Simulation summary

formula	symmetry	system	method	remark	result
Fe4IrPd3	P4/mmm, #123	-	hybrid DFT (HSE06)	-	D(E) averaged from about 0.2 eV below to about 0.2 eV above EF 0.380 states/eV per atom; spin polarisation in the vicinity of the Fermi level -46.34 %; maximum spin magnetic moment on a single atom 3.591 μB
Ca3In2Ge4	C2/m, #12	-	WC	-	D(E) averaged from about 0.2 eV below to about 0.2 eV above EF 0.234 states/eV per atom
Ca2Au5Al2	P4/mmm, #123	-1% biaxial strain in the (100) plane	DFT (r2SCAN)	doubtful	D(E) averaged from about 0.2 eV below to about 0.2 eV above EF 0.417 states/eV per atom
InAl2	I4/mmm, #139	-	vdW-DF3-opt1	-	D(E) averaged from about 0.2 eV below to about 0.2 eV above EF 0.422 states/eV per atom; average band velocity magnitude at EF 11.49 10⁵ m/s
GaSb4P2As3	R3m	-	DFT (r2SCAN)	-	D(E) averaged from about 0.2 eV below to about 0.2 eV above EF 0.125 states/eV per atom
Cd2WNbN4	P-6m2, #187	at 2.5 GPa	DFT (r2SCAN)	-	D(E) averaged from about 0.2 eV below to about 0.2 eV above EF 0.353 states/eV per atom
Lu4Co2NiZn	R-3m, #166	on the lattice of Sc4Co2NiZn	mBEEF	-	D(E) averaged from about 0.2 eV below to about 0.2 eV above EF 0.634 states/eV per atom
PdCu2Zn2	R-3m, #166	on the lattice of PdAu2Zn2	PBEsol+SOC	-	D(E) averaged from about 0.2 eV below to about 0.2 eV above EF 0.277 states/eV per atom
Sn2C5Si	Pmm2, #25	-	MGGAC	-	D(E) averaged from about 0.2 eV below to about 0.2 eV above EF 0.226 states/eV per atom
TiFe2CoNi	P4mm	on the lattice of MnFe2CoNi	DFT (r2SCAN)	-	D(E) averaged from about 0.2 eV below to about 0.2 eV above EF 0.831 states/eV per atom; spin polarisation in the vicinity of the Fermi level -46.43 %; maximum spin magnetic moment on a single atom 2.798 μB
δ′-NbN	-	+3% uniaxial strain along [11-20], other dimensions held	rev-vdW-DF2	-	D(E) averaged from about 0.2 eV below to about 0.2 eV above EF 0.218 states/eV per atom; average band velocity magnitude at EF 4.385 10⁵ m/s
CoAu2Pd	P4/mmm, #123	-	vdW-DF	-	D(E) averaged from about 0.2 eV below to about 0.2 eV above EF 0.985 states/eV per atom; average band velocity magnitude at EF 2.889 10⁵ m/s; spin polarisation in the vicinity of the Fermi level -66.63 %; maximum spin magnetic moment on a single atom 1.818 μB
6R-TaSe2	R3m, #160	-	TPSS	-	D(E) averaged from about 0.2 eV below to about 0.2 eV above EF 0.619 states/eV per atom
Ir4NiCu	P3m1	on the lattice of Co4NiCu	DFT (r2SCAN)	-	D(E) averaged from about 0.2 eV below to about 0.2 eV above EF 0.921 states/eV per atom
BaPtPb3	I4mm, #107	-	BEEF-vdW	doubtful	D(E) averaged from about 0.2 eV below to about 0.2 eV above EF 0.421 states/eV per atom
Ba2CaTaO6	C2/m, #12	+1% biaxial strain in the (001) plane	DFT (r2SCAN)	-	D(E) averaged from about 0.2 eV below to about 0.2 eV above EF 0.931 states/eV per atom; total energy per atom referenced to zero strain 1.368 meV/atom; mean in-plane stress σ∥ (positive = tensile) 1.714 GPa
ZrP	P63/mmc	on the lattice of NpP	hybrid DFT (HSE06)	-	D(E) averaged from about 0.2 eV below to about 0.2 eV above EF 0.333 states/eV per atom; average band velocity magnitude at EF 4.243 10⁵ m/s
Sr2CuGa	R3m	-	TPSS	-	D(E) averaged from about 0.2 eV below to about 0.2 eV above EF 0.846 states/eV per atom; average band velocity magnitude at EF 3.037 10⁵ m/s
LaGa2	P6/mmm, #191	-3.6% biaxial strain in the (11-20) plane	DFT (PBEsol)	-	D(E) averaged from about 0.2 eV below to about 0.2 eV above EF 0.635 states/eV per atom; average band velocity magnitude at EF 4.261 10⁵ m/s; total energy per atom referenced to zero strain 31.73 meV/atom; mean in-plane stress σ∥ (positive = tensile) -6.275 GPa
PdPt2Sb2	R-3m, #166	+1% uniaxial strain along [11-20]	DFT (r2SCAN)	-	D(E) averaged from about 0.2 eV below to about 0.2 eV above EF 0.356 states/eV per atom; total energy per atom referenced to zero strain 0.368 meV/atom; applied uniaxial stress (σ > 0 for tension) 0.620 GPa
MoRu	Pm-3m, #221	-	AM05+SOC	-	D(E) averaged from about 0.2 eV below to about 0.2 eV above EF 2.217 states/eV per atom; maximum spin magnetic moment on a single atom 0.116 μB; max. abs. orbital moment on a single atom 0.003 μB
CaCrS2	P4/nmm	-	DFT (PBEsol)	-	D(E) averaged from about 0.2 eV below to about 0.2 eV above EF 0.318 states/eV per atom; spin polarisation in the vicinity of the Fermi level -7.82 %; maximum spin magnetic moment on a single atom 3.063 μB; magnetocrystalline anisotropy energy (positive for an easy axis) 0.040 meV/atom; K_MCA (> 0 for an easy axis) 0.315 MJ/m³; M_orb for the most magnetic atomic species -0.023 μB
NbIr	P4/mmm	-2.4% biaxial strain in the (100) plane	DFT (r2SCAN)	-	D(E) averaged from about 0.2 eV below to about 0.2 eV above EF 0.760 states/eV per atom; average band velocity magnitude at EF 6.450 10⁵ m/s; mean in-plane stress σ∥ (positive = tensile) -13.14 GPa
Au4Cu3Hg	I4/mmm, #139	on the lattice of Au4Cu3Zn	DFT (r2SCAN)	-	D(E) averaged from about 0.2 eV below to about 0.2 eV above EF 0.270 states/eV per atom